## α-cristobalite SiO2(101) with 4.9 single silanols per nm², reaction O-WCl4* + AlHMe2 → O-WHCl3* + AlMe2Cl (ligand swap with a co-reactant; following O-H* + WCl5 → O-WCl4* + HCl; the grafted W is bonded to one O and one OH of the surface), 1.63 nm² cell
HSE06-D3(BJ)//r2SCAN+rVV10 results
remark: not checked against measurements
E<sub>ads</sub> before reaction (negative = bound): -1.79 eV
ΔE<sub>rxn</sub> from the separated reactants to the separated products: -0.85 eV
overall reaction energy at the best site found, separated reactants to separated products: -0.76 eV
reaction energy ΔE, separated reactants → adsorbed products (before desorption): -2.00 eV
energy needed to release the adsorbed product into the gas phase: 1.15 eV

## IGZO [P2/m], N interstitial (N<sub>i</sub>), Ga and Zn ordered in rows, charge +2, spin 1/2, about Cs symmetry, nucleus: O with 1 N at 1.36 Å and 1 Ga at 1.95 Å, 1.36 Å from the atom with the most spin
DFT-HSE06 results
¹⁷O A-tensor eigenvalue of smallest magnitude: 5.08 MHz
oxygen-17 hyperfine interaction tensor eigenvalue with the middle absolute value: 8.01 MHz
largest-magnitude principal value of the ¹⁷O hyperfine tensor: -59.9 MHz
core-polarization contribution to the ¹⁷O isotropic hyperfine coupling constant: 16.0 MHz